First-principles data

Crystal; Symmetry; Functional; Remark; Result; experiment
trigonal BaRh2O6; P-31m, No. 162; SevenNet-0 (machine-learned potential); -; "stiffness matrix element C44 25.16 GPa; Poisson's ratio (Voigt–Reuss–Hill average) 0.387; longitudinal wave velocity of the polycrystalline aggregate 4.573 km s⁻¹; transverse acoustic velocity v_T in polycrystalline form 1.962 km s⁻¹; Debye temperature Θ_D from the average sound velocity 265.2 K"; -
Ca4SrTe5; R-3m; PET-MAD-S 1.6 (machine-learned potential); -; "stiffness matrix element C44 30.08 GPa; Poisson's ratio (Voigt–Reuss–Hill average) 0.242; longitudinal wave velocity of the polycrystalline aggregate 4.058 km s⁻¹; transverse acoustic velocity v_T in polycrystalline form 2.366 km s⁻¹; Debye temperature Θ_D from the average sound velocity 242.4 K"; -
trigonal NbCrSi3C5; P3m1, No. 156; SevenNet-l3i5 (machine-learned potential); -; "stiffness matrix element C44 47.81 GPa; Poisson's ratio (Voigt–Reuss–Hill average) 0.324; longitudinal wave velocity of the polycrystalline aggregate 8.027 km s⁻¹; transverse acoustic velocity v_T in polycrystalline form 4.095 km s⁻¹; Debye temperature Θ_D from the average sound velocity 608.4 K"; -
InScPt2Ga2; P-3m1; PET-MAD-S 1.6 (machine-learned potential); -; "stiffness matrix element C44 18.07 GPa; Poisson's ratio (Voigt–Reuss–Hill average) 0.381; longitudinal wave velocity of the polycrystalline aggregate 3.682 km s⁻¹; transverse acoustic velocity v_T in polycrystalline form 1.613 km s⁻¹; Debye temperature Θ_D from the average sound velocity 209.8 K"; -
trigonal VTaSiC3; P3m1, No. 156; PET-MAD-S 1.6 (machine-learned potential); -; "stiffness matrix element C44 77.49 GPa; Poisson's ratio (Voigt–Reuss–Hill average) 0.290; longitudinal wave velocity of the polycrystalline aggregate 7.079 km s⁻¹; transverse acoustic velocity v_T in polycrystalline form 3.848 km s⁻¹; Debye temperature Θ_D from the average sound velocity 558.9 K"; -
cubic LiMgPtPb; F-43m, No. 216; r²SCAN; -; "stiffness matrix element C44 52.47 GPa; Poisson's ratio (Voigt–Reuss–Hill average) 0.334; longitudinal wave velocity of the polycrystalline aggregate 3.477 km s⁻¹; transverse acoustic velocity v_T in polycrystalline form 1.735 km s⁻¹; Debye temperature Θ_D from the average sound velocity 221.7 K"; -
rhombohedral Sc4AuAg2In; R-3m, No. 166; PET-OMAD-S (machine-learned potential); -; "stiffness matrix element C44 28.23 GPa; Poisson's ratio (Voigt–Reuss–Hill average) 0.337; longitudinal wave velocity of the polycrystalline aggregate 4.208 km s⁻¹; transverse acoustic velocity v_T in polycrystalline form 2.085 km s⁻¹; Debye temperature Θ_D from the average sound velocity 257.8 K"; -
cubic ordered LiCd0.5Mg0.5; F-43m, No. 216; GGA-PBEsol; -; "stiffness matrix element C44 31.68 GPa; Poisson's ratio (Voigt–Reuss–Hill average) 0.281"; -
trigonal WVSi3C5; P3m1, No. 156; PET-OMat-S (machine-learned potential); -; "stiffness matrix element C44 68.31 GPa; Poisson's ratio (Voigt–Reuss–Hill average) 0.295; longitudinal wave velocity of the polycrystalline aggregate 7.724 km s⁻¹; transverse acoustic velocity v_T in polycrystalline form 4.162 km s⁻¹; Debye temperature Θ_D from the average sound velocity 618.2 K"; -
tetragonal Cr2FeGaN; P4/mmm, No. 123; MACE-MPA-0 (machine-learned potential); -; "stiffness matrix element C44 80.69 GPa; Poisson's ratio (Voigt–Reuss–Hill average) 0.289; longitudinal wave velocity of the polycrystalline aggregate 5.975 km s⁻¹; transverse acoustic velocity v_T in polycrystalline form 3.253 km s⁻¹; Debye temperature Θ_D from the average sound velocity 486.1 K"; -
TiSnZrS3Se3; R3; SevenNet-l3i5+D3(BJ) (machine-learned potential); -; "stiffness matrix element C44 12.46 GPa; Poisson's ratio (Voigt–Reuss–Hill average) 0.270"; -
tetragonal VIr4Ge3; I4/mmm, No. 139; PET-OMat-S (machine-learned potential); -; "stiffness matrix element C44 14.13 GPa; Poisson's ratio (Voigt–Reuss–Hill average) 0.418"; -
hexagonal Al2O3 (aluminium oxide); P6_3/mmc, No. 194; MACE-MPA-0+D3(BJ) (machine-learned potential); -; "stiffness matrix element C44 147.9 GPa; Poisson's ratio (Voigt–Reuss–Hill average) 0.278; longitudinal wave velocity of the polycrystalline aggregate 10.15 km s⁻¹; transverse acoustic velocity v_T in polycrystalline form 5.628 km s⁻¹; Debye temperature Θ_D from the average sound velocity 892.5 K"; "Al2O3 (corundum, R-3c): longitudinal speed of sound = 10.845 km/s (polycrystal, 298 K, ultrasonic interferometry); Al2O3 (phase not stated): Poisson's ratio = 0.23, Debye temperature = 923 K (approximate); Al2O3 (α-corundum structure, R-3c): transverse speed of sound = 6.38 km/s (polycrystal, bulk density 3.974 g/cm3)"
hexagonal Ta3Co2Ga3; P-62m, No. 189; PET-OMat-S (machine-learned potential); -; "stiffness matrix element C44 99.66 GPa; Poisson's ratio (Voigt–Reuss–Hill average) 0.331; longitudinal wave velocity of the polycrystalline aggregate 4.655 km s⁻¹; transverse acoustic velocity v_T in polycrystalline form 2.340 km s⁻¹; Debye temperature Θ_D from the average sound velocity 314.6 K"; -
BaMoV2O8; P-3m1; CHGNet 0.3.0 (machine-learned potential); -; "stiffness matrix element C44 7.83 GPa; Poisson's ratio (Voigt–Reuss–Hill average) 0.394; longitudinal wave velocity of the polycrystalline aggregate 3.918 km s⁻¹; transverse acoustic velocity v_T in polycrystalline form 1.640 km s⁻¹; Debye temperature Θ_D from the average sound velocity 214.7 K"; -
trigonal Be3Hg2Zn3S8; P3m1, No. 156; PET-OMat-S (machine-learned potential); -; "stiffness matrix element C44 32.01 GPa; Poisson's ratio (Voigt–Reuss–Hill average) 0.293; longitudinal wave velocity of the polycrystalline aggregate 4.903 km s⁻¹; transverse acoustic velocity v_T in polycrystalline form 2.655 km s⁻¹; Debye temperature Θ_D from the average sound velocity 328.1 K"; -
hexagonal La3Ag3Si2Ge; P-62m, No. 189; GGA-PBEsol; -; "stiffness matrix element C44 57.01 GPa; Poisson's ratio (Voigt–Reuss–Hill average) 0.295; longitudinal wave velocity of the polycrystalline aggregate 4.247 km s⁻¹; transverse acoustic velocity v_T in polycrystalline form 2.289 km s⁻¹; Debye temperature Θ_D from the average sound velocity 271.1 K"; -
cubic CaAg; Pm-3m, No. 221; LDA; -; "stiffness matrix element C44 26.71 GPa; Poisson's ratio (Voigt–Reuss–Hill average) 0.311; longitudinal wave velocity of the polycrystalline aggregate 3.805 km s⁻¹; transverse acoustic velocity v_T in polycrystalline form 1.991 km s⁻¹; Debye temperature Θ_D from the average sound velocity 233.9 K"; -
LiAgMoO4; I-4; MACE-MPA-0 (machine-learned potential); -; "stiffness matrix element C44 14.83 GPa; Poisson's ratio (Voigt–Reuss–Hill average) 0.340; longitudinal wave velocity of the polycrystalline aggregate 3.475 km s⁻¹; transverse acoustic velocity v_T in polycrystalline form 1.710 km s⁻¹; Debye temperature Θ_D from the average sound velocity 222.7 K"; -
tetragonal SrAuTeF; P4/nmm, No. 129; PBEsol+D3; doubtful: the cell is unstable against strain in DFT; "stiffness matrix element C44 8.81 GPa; Poisson's ratio (Voigt–Reuss–Hill average) 0.398; longitudinal wave velocity of the polycrystalline aggregate 3.156 km s⁻¹; transverse acoustic velocity v_T in polycrystalline form 1.300 km s⁻¹; Debye temperature Θ_D from the average sound velocity 158.8 K"; -
rhombohedral H4MnSb3NS6; R3, No. 146; GGA-PBEsol; -; "stiffness matrix element C44 14.26 GPa; maximum site-projected spin moment 4.226 μ_B; Poisson's ratio (Voigt–Reuss–Hill average) 0.233; longitudinal wave velocity of the polycrystalline aggregate 3.261 km s⁻¹; transverse acoustic velocity v_T in polycrystalline form 1.925 km s⁻¹; Debye temperature Θ_D from the average sound velocity 242.0 K"; -
tetragonal Fe2PtPdNi4; P4/mmm, No. 123; EAM (force field); -; "stiffness matrix element C44 90.43 GPa; Poisson's ratio (Voigt–Reuss–Hill average) 0.346; longitudinal wave velocity of the polycrystalline aggregate 4.591 km s⁻¹; transverse acoustic velocity v_T in polycrystalline form 2.229 km s⁻¹; Debye temperature Θ_D from the average sound velocity 326.7 K"; -
trigonal Ta4IrRhAl6; P-3m1, No. 164; PET-OMAD-S (machine-learned potential); -; "stiffness matrix element C44 103.1 GPa; Poisson's ratio (Voigt–Reuss–Hill average) 0.263; longitudinal wave velocity of the polycrystalline aggregate 5.322 km s⁻¹; transverse acoustic velocity v_T in polycrystalline form 3.016 km s⁻¹; Debye temperature Θ_D from the average sound velocity 403.9 K"; -
Heusler MnFe2Si; -; BEEF-vdW; -; "stiffness matrix element C44 171.9 GPa; maximum site-projected spin moment 2.544 μ_B; Poisson's ratio (Voigt–Reuss–Hill average) 0.366"; -